Computed values

A Si-on-Ga substitution in Mg5GaSn [No. 123] (on 1 of 8 sublattice sites) was studied in r²SCAN, where its energy of substitution equals 0.33 eV.
A Sn-on-Sb substitution in SbSeCl [No. 166] (on 1 of 8 sublattice sites) was studied in r²SCAN+D3(BJ), where its energy of substitution equals -0.25 eV.
B substituting for Be in BeHgS2 [P-4m2] (1 in 8) was studied in HSE06 (remark: doubtful: it includes the strain energy of another functional's geometry), where its energy of substitution equals 3.70 eV.
An Al-on-Ge substitution (site 1 of 5) in Ge7C [No. 25] (on 1 of 56 sublattice sites) was studied in PET-OMat-S (machine-learned potential), where its energy of substitution equals 0.25 eV.
An In-on-Al substitution (site 1 of 6) in ordered AlAs0.5Sb0.5 [No. 6] (on 1 of 12 sublattice sites) was studied in r²SCAN, where its energy of substitution equals 0.41 eV.
A Mg-on-Au substitution in NbAu2 [No. 191] (on 1 of 18 sublattice sites) was studied in PBEsol, where its energy of substitution equals 0.12 eV.
Within MACE-MPA-0+D3(BJ) (machine-learned potential), a Br-on-Te substitution in Sb2Se2Te [No. 160] (on 1 of 7 sublattice sites) is found to have an energy of substitution of -0.69 eV.
Within HSE06, an In-on-Mg substitution (6-fold site) in majindeite (Mg2Mo3O8) (on 1 of 4 sublattice sites) (remark: doubtful: it includes the strain energy of another functional's geometry) is found to have an energy of substitution of 3.40 eV.
Within MACE-MPA-0 (machine-learned potential), a S-on-O substitution (next to 2 As and 1 Ru) in RuAsO4 [No. 109] (on 1 of 16 sublattice sites) is found to have an energy of substitution of 2.79 eV.
Within r²SCAN, Lu substituting for In in delafossite AgInO2 [R-3m] (1 in 7) is found to have an energy of substitution of -4.71 eV.
Within HSE06, a K-on-Rb substitution in RbAuTe [No. 194] (on 1 of 8 sublattice sites) (remark: doubtful: it includes the strain energy of another functional's geometry) is found to have an energy of substitution of 0.03 eV.
Sb substituting for Se (site 2 of 4) in Ta2WMoSe8 [P-6m2] (1 in 32) was studied in rMS-RPBEl (remark: doubtful: it includes the strain energy of another functional's geometry), where its energy of substitution equals 1.98 eV.